Calculated properties

Q: What does DFT (r2SCAN) give for orthorhombic TaNi₂B₄ (Immm, orthorhombic)?
A: The volume-normalized absorption cross section of a small nanosphere in water (400–700 nm) is 14 μm²/μm³ and the volume-normalized absorption cross section of a small nanosphere in water (700–1350 nm) is 4.6 μm²/μm³.

Q: What does DFT (r2SCAN) give for monoclinic Ag₂In₂SiS₆ (Cc, monoclinic)?
A: The energy spacing of the two uppermost valence bands is 0.09 eV.

Q: What does DFT (r2SCAN) give for orthorhombic Er₃O₂F₅ (Pnma, orthorhombic)?
A: The formation enthalpy is -4.41 eV per atom.

Task: estimate the r²SCAN+U result for trigonal CsPu(AsO₄)₂ (P-3, trigonal).
Answer: mean Cs Bader volume 38.6 Å^3, mean Pu Bader volume 14.8 Å^3, mean As Bader volume 8.3 Å^3 and mean O Bader volume 17.8 Å^3

Task: estimate the r²SCAN shifted to the HSE06 gap result for monoclinic Y(SeO₄)F (C2/m, monoclinic).
Answer: zero-frequency electronic refractive index 1.67, optical permittivity ε_opt 2.79, n at 589 nm 1.69, birefringence in the long-wavelength limit 0.055, optical anisotropy Δn (589 nm) 0.058 and Abbe number 58

Q: What does DFT (r2SCAN) give for tetragonal Cr₃Rh₄Ge (I4/mmm, tetragonal)?
A: The average volume per atom is 13.6 A^3/atom.

Q: What does DFT (r2SCAN) give for cubic Ca₂Pt₂O₇ (Fd-3m, cubic)?
A: The mean combined spin moment of each Pt atom and the polarization it induces is 0.96 μB.

Task: estimate the DFT (r2SCAN) result for HoB2 (P6/mmm).
Answer: mean Ho Bader volume 13.9 Å^3 and mean B Bader volume 10.9 Å^3

Q: What does DFT (r2SCAN) give for Ti2VAl (Cmcm)?
A: The volume-normalized absorption cross section of a small nanosphere in water (400–700 nm) is 11 μm²/μm³ and the volume-normalized absorption cross section of a small nanosphere in water (700–1350 nm) is 4.0 μm²/μm³.

Q: What does r²SCAN+U give for cuprosklodowskite (CuU₂Si₂O₁₀(OH)₂·6H₂O)?
A: The EFG V_zz (Cu) is -18.3 ×10²¹ V/m², the asymmetry parameter η of the Cu EFG tensor is 0.02, the Cu NQCC (absolute value) is 97.4 MHz, the highest Cu NQR frequency is 48.7 MHz, the EFG V_zz (Si) is -1.93 ×10²¹ V/m² and the asymmetry parameter η of the Si EFG tensor is 0.36.

Task: estimate the DFT (r2SCAN) result for D019 LaAl₃.
Answer: (ρλ)_max (worst transport axis) 37.7 ×10⁻¹⁶ Ω m²

Q: What does r²SCAN+SOC give for monoclinic Y₂GeO₅ (P2₁/c, monoclinic)?
A: The E_g (r2SCAN+SOC) is 4.61 eV.